Simulation summary

Task: estimate the r2SCAN+rVV10 result for polar orthorhombic (Pca21) HfO2 with B on 6.25% of the cation sites and compensating vacancies on 1.56% of the O sites (stress-free, one quasi-random Hf30B2O63 cell) (remark: not checked against measurements).
Answer: mean optical dielectric constant 4.58

Q: What does r²SCAN give for t-phase ZrO<sub>2</sub> (space group P42/nmc) with 3.12 cation% Mg and 6.25 cation% Nb (relaxed lattice parameters and positions (zero stress), one Zr<sub>29</sub>Nb<sub>2</sub>MgO<sub>64</sub> SQS, no configurational averaging) (remark: not checked against measurements)?
A: The mean optical dielectric constant is 5.09.

Task: estimate the PBEsol result for (Al, P) co-doped monoclinic HfO<sub>2</sub> (P21/c) with 6.25% Al and 6.25% P on the cation sites (relaxed lattice parameters and positions (zero stress), one Hf<sub>28</sub>Al<sub>2</sub>P<sub>2</sub>O<sub>64</sub> SQS, no configurational averaging) (remark: not checked against measurements).
Answer: mean optical dielectric constant 4.72

Q: What does r2SCAN+rVV10 give for samarium-doped ZrO<sub>2</sub>, monoclinic P21/c polymorph, 6.25% cation-site substitution, 1.56% of O sites vacant as compensation (relaxed lattice parameters and positions (zero stress), one Zr<sub>30</sub>Sm<sub>2</sub>O<sub>63</sub> SQS, no configurational averaging) (remark: not checked against measurements)?
A: The mean optical dielectric constant is 4.80.

Q: What does r2SCAN+rVV10 give for La,Ti-codoped polar orthorhombic (Pca2_1) HfO<sub>2</sub> with La on 12.5% and Ti on 6.25% of the cation sites and compensating vacancies on 3.12% of the O sites (relaxed lattice parameters and positions (zero stress), one Hf<sub>26</sub>La<sub>4</sub>Ti<sub>2</sub>O<sub>62</sub> SQS, no configurational averaging) (remark: not checked against measurements; the polar phase is strongly distorted)?
A: The mean optical dielectric constant is 4.75.

Task: estimate the LDA result for monoclinic (P21/c) Hf0.5Zr0.5O2 with Al on 3.12% of the cation sites, Y on 3.12% of the cation sites and compensating vacancies on 1.56% of the O sites (stress-free, one quasi-random Hf15Zr15AlYO63 cell) (remark: not checked against measurements).
Answer: mean optical dielectric constant 5.05

Task: estimate the LDA result for cation-anion co-doped m-Hf<sub>0.5</sub>Zr<sub>0.5</sub>O<sub>2</sub> (P21/c), Gd on 3.12% of cation sites, F on 1.56% of anion sites (relaxed lattice parameters and positions (zero stress), one Zr<sub>16</sub>Hf<sub>15</sub>GdO<sub>63</sub>F SQS, no configurational averaging) (remark: not checked against measurements).
Answer: mean optical dielectric constant 5.09

Q: What does PBEsol give for P42/nmc tetragonal HfO<sub>2</sub>, Sc on 12.5% of cation sites, compensating O vacancies on 3.12% of O sites (relaxed lattice parameters and positions (zero stress), one Hf<sub>28</sub>Sc<sub>4</sub>O<sub>62</sub> SQS, no configurational averaging) (remark: not checked against measurements; the tetragonal cell is distorted, and is tetragonal only on average)?
A: The mean optical dielectric constant is 5.09.

Q: What does LDA give for cation-anion co-doped m-HfO<sub>2</sub> (P21/c), V on 3.12% of cation sites, N on 1.56% of anion sites (relaxed lattice parameters and positions (zero stress), one Hf<sub>31</sub>VO<sub>63</sub>N SQS, no configurational averaging) (remark: not checked against measurements)?
A: The mean optical dielectric constant is 5.12.

Q: What does r2SCAN+rVV10 give for Al,Ti-codoped polar orthorhombic (Pca2_1) Hf<sub>0.5</sub>Zr<sub>0.5</sub>O<sub>2</sub> with Al on 12.5% and Ti on 6.25% of the cation sites and compensating vacancies on 3.12% of the O sites (relaxed lattice parameters and positions (zero stress), one Hf<sub>13</sub>Zr<sub>13</sub>Al<sub>4</sub>Ti<sub>2</sub>O<sub>62</sub> SQS, no configurational averaging) (remark: not checked against measurements; a more distorted form of the stress-free polar phase is lower)?
A: The mean optical dielectric constant is 4.72.

Task: estimate the PBEsol result for P42/nmc tetragonal Hf<sub>0.5</sub>Zr<sub>0.5</sub>O<sub>2</sub>, Ba on 6.25% of cation sites, compensating O vacancies on 3.12% of O sites (relaxed lattice parameters and positions (zero stress), one Hf<sub>15</sub>Zr<sub>15</sub>Ba<sub>2</sub>O<sub>62</sub> SQS, no configurational averaging) (remark: not checked against measurements; the tetragonal cell is distorted, and is tetragonal only on average).
Answer: mean optical dielectric constant 5.25

Task: estimate the HSE06 result for polar orthorhombic (Pca21) ZrO<sub>2</sub> with In on 12.5% of the cation sites and compensating vacancies on 3.12% of the O sites (relaxed lattice parameters and positions (zero stress), one Zr<sub>28</sub>In<sub>4</sub>O<sub>62</sub> SQS, no configurational averaging) (remark: not checked against measurements).
Answer: mean optical dielectric constant 4.57